DFT results

[vdW-DF-cx] mitrofanovite Pt3Te4: density = 11.15 g/cc, energy above the convex hull of competing phases = -7 meV per atom, DOS at the Fermi level = 0.33 per eV per atom
[r²SCAN] gold silicide Au4Si (I-42m, tetragonal): density = 15.03 g/cc, energy above the convex hull of competing phases = -15 meV per atom, E_coh = 3.69 eV atom⁻¹, DOS at the Fermi level = 0.098 per eV per atom
[r2SCAN+rVV10] Tl3(SO4)F (P-43m): density = 7.14 g/cc, energy above the convex hull of competing phases = 43 meV per atom, E_coh = 3.96 eV atom⁻¹
[r²SCAN] intermetallic MoPt2 (Immm, orthorhombic): density = 17.81 g/cc, energy above the convex hull of competing phases = -70 meV per atom, E_coh = 6.05 eV atom⁻¹, DOS at the Fermi level = 0.60 per eV per atom
[GGA-PBEsol] Na5H5O4 (Cc, monoclinic): density = 2.10 g/cc
[r²SCAN] intermetallic ZrPtGa (F-43m, cubic): density = 9.88 g/cc, energy above the convex hull of competing phases = 146 meV per atom, E_coh = 5.67 eV atom⁻¹, DOS at the Fermi level = 1.11 per eV per atom
[r2SCAN+D4] Bi2SeS2 (R-3m, rhombohedral): density = 6.80 g/cc, energy above the convex hull of competing phases = 42 meV per atom
[r2SCAN+rVV10] Sc2CS (R-3m): density = 3.67 g/cc, E_coh = 6.39 eV atom⁻¹, DOS at the Fermi level = 0.032 per eV per atom
[HSE] lithium technetium oxide Li4TcO5 (I4/m, tetragonal): density = 3.98 g/cc
[r2SCAN+rVV10] ordered InI0.5Br0.5 (Amm2, orthorhombic): density = 5.38 g/cc, energy above the convex hull of competing phases = 14 meV per atom, E_coh = 2.67 eV atom⁻¹
[r2SCAN+rVV10] potassium platinum phosphide K2PtP2 (Cmcm, orthorhombic): density = 4.33 g/cc, E_coh = 3.64 eV atom⁻¹
[r²SCAN] intermetallic LuScIr (Pnma, orthorhombic): density = 10.85 g/cc, energy above the convex hull of competing phases = -13 meV per atom, E_coh = 6.03 eV atom⁻¹, DOS at the Fermi level = 0.95 per eV per atom
[r2SCAN+rVV10] YBiNb2O8 (P2): density = 6.73 g/cc, energy above the convex hull of competing phases = 10 meV per atom, E_coh = 6.53 eV atom⁻¹
[r2SCAN+rVV10] Be(N3)Cl (Pnna): density = 1.61 g/cc, energy above the convex hull of competing phases = 324 meV per atom, E_coh = 4.34 eV atom⁻¹
[DFT-LDA] half-Heusler SnIrNb: density = 11.65 g/cc
[r2SCAN+rVV10] Ge3TeI2Br2 (Cm, monoclinic): density = 5.05 g/cc, E_coh = 2.88 eV atom⁻¹
[r2SCAN+rVV10] titanium tungsten nickel boride TiW2NiB3 (Cmcm, orthorhombic): density = 11.84 g/cc, energy above the convex hull of competing phases = 21 meV per atom, E_coh = 7.15 eV atom⁻¹, DOS at the Fermi level = 0.42 per eV per atom
[r²SCAN] CaCdSe4C4N4 (P-1, triclinic): density = 3.05 g/cc, energy above the convex hull of competing phases = 370 meV per atom, E_coh = 4.57 eV atom⁻¹
[r2SCAN+rVV10] RbSi4Se10H3 (P1, triclinic): density = 3.32 g/cc, energy above the convex hull of competing phases = 21 meV per atom, E_coh = 3.48 eV atom⁻¹
[HSE] Ta2Pt2GaAl (Pmmn): density = 14.93 g/cc, energy above the convex hull of competing phases = 115 meV per atom
[r2SCAN+rVV10] NbSCl (R3m): density = 4.58 g/cc, E_coh = 5.18 eV atom⁻¹
[r²SCAN] lithium thallium oxide LiTlO2 (I41/amd, tetragonal): density = 8.44 g/cc, energy above the convex hull of competing phases = 31 meV per atom, E_coh = 3.56 eV atom⁻¹
[r²SCAN] GdFeO3-type RhBiO3: density = 9.82 g/cc, energy above the convex hull of competing phases = 25 meV per atom, E_coh = 4.32 eV atom⁻¹
[r2SCAN+rVV10] Hg3O6S (R3m, rhombohedral): density = 8.16 g/cc, E_coh = 3.14 eV atom⁻¹; vs experimental value: Hg3O6S (schuetteite, P3121): density = 8.36 g/cm³ (calculated from lattice constants, X-ray cell)